DFT results

When the binding of the C6H5O⁻ anion to [Zn(H2O)6]²⁺ yielding [Zn(C6H5O)(H2O)5]⁺ + H2O in water (ligand, in any protonation state: phenolate) is calculated with PBE0-D3(BJ)/SMD//B3LYP-D4 with no outer waters (remark: the same calculation in ωB97M-V/SMD missed its lab check; the method's mean absolute error on like measurements is 8.8 log units), the binding constant expressed as log10 K at 25 °C is 8.0.
We ran transition-state theory on r²SCAN+rVV10 on the reaction OH* + aniline → NHPh* + H2O (surface group's replacement) on hydroxylated β-Ga2O3(010), with 5.8 terminal OH and 5.8 bridging OH per nm² (1.37 nm² cell) (remark: not checked against measurements; a higher saddle may lie on the way; the barrier may be largely the molecule's release from another site; the products lie above the transition state) and found that its log10 k (s⁻¹) for barrier crossing from the adsorbed state, 100 °C is 0.8, its log10 k (s⁻¹) for barrier crossing from the adsorbed state, 200 °C is 3.4, its log10 k (s⁻¹) for barrier crossing from the adsorbed state, 300 °C is 5.1 and its log10 k (s⁻¹) for barrier crossing from the adsorbed state, 400 °C is 6.3.
When CH3C(C)CH3* on Ru(10-11) is calculated with rev-vdW-DF2, the shortest C–Ru bond length between adsorbate and surface is 2.13 Å and the longest intra-adsorbate C-C bond length is 1.51 Å.
When a T-phase (P4mm) KNbO3 (001) layer between two grounded Ag (001) contacts (16 cation planes thick, ending in NbO2 below and KO above, fcc Ag strained to fit the film, abrupt single-domain model, polarized toward the top interface, reached by spontaneous reversal from the opposite polarity, at the interface that the polarization points away from) is calculated with r²SCAN+rVV10 (remark: not checked against measurements), the distance between the film's outermost cation plane and the first electrode plane is 2.71 Å, the buckling of the first electrode layer is 0.00 Å, the QTAIM charge per unit area on the closer half of the electrode is 0.73 e/nm², the average Bader charge per O atom in the film's outermost O layer is -1.21 e and the largest outward offset of the film's O from its terminal cation layer is 0.25 Å.
We ran PBEsol ΔSCF on r²SCAN+rVV10 geometries on a C atom (bonded to 3 H and C; one of 2 alike) of intact adsorbed iPrOH on clean Ge(100)-p(2×2) with buckled dimers (0.78 nm⁻² coverage) and found that its BE(C 1s) relative to E_vac of the surface prior to adsorption (single-line experimental calibration) is 289.74 eV.
When RuO4 adsorbed on amorphous TiO2 with 4.1 OH per nm² (1.46 nm² cell, gas at 10 Pa) is calculated with transition-state theory on r²SCAN+rVV10 (remark: not checked against measurements; one patch of a glass that a learned potential made), the log10 of the equilibrium fractional coverage of the molecular (non-dissociated) precursor state at 250 °C, ignoring its reactions is -6.0.
When charge-compensated Gd/Sc co-doped polar orthorhombic HfO2 (Pca2_1) with Gd on 3.12% and Sc on 3.12% of cation sites and vacancies on 1.56% of O sites (fully relaxed, one Hf30GdScO63 SQS, lowest unconstrained polarization switching pathway found for 32 f.u.) is calculated with r²SCAN (remark: not checked against measurements), the barrier height for polarization switching is 53.2 meV per formula unit.
We ran HSE on free-standing 2H-phase MoSe2 monolayer with one Se atom replaced by SH (remark: the spin is unsure; such sites, shapes and spins missed their lab check) and found that its total magnetic moment (spin only) in charge state -1 is 2 Bohr magnetons.
We ran r²SCAN+rVV10 on H2 adsorbed on Si0.5Ge0.5(100) terminated by OH at every dimer Si and H at every dimer Ge, on alternating sides of the row (0.82 intact molecules per nm²) (remark: one random arrangement of the alloy) and found that its net QTAIM charge of the adsorbate is -0.01 e and its shift in the local vacuum level above the surface upon adsorption is -0.01 eV.
When a Ga atom (bonded to 4 O at 1.82 to 1.91 Å) in amorphous InGaZnO4 of low density (5.24 g/cm³) (defect-free, quenched sample 2) is calculated with r²SCAN with semicore states (remark: such values missed their lab check; a learned potential made the glass), the C_Q(⁷¹Ga) is 17.7 MHz.
When gaseous NbCl4⁺ (singlet, cation of: niobium tetrachloride) is calculated with ωB97X-D3(BJ), the Nb–Cl interatomic distance (central atom to ligand) is 2.187 Å, the min ∠Cl-Nb-Cl is 109 ° and the largest Cl–Nb–Cl bond angle is 110 °.
We ran harmonic transition-state theory on optB88-vdW//rev-vdW-DF2 on the reaction SiI2OCH3* → CH3O* + SiI2* on Si-terminated NbSi2(10-12) (remark: the same calculation in rev-vdW-DF2 missed its lab check on barriers; the surface itself rearranges) and found that its log10 of the backward rate constant in site⁻¹ s⁻¹ at 300 °C and unit coverages is 9.3.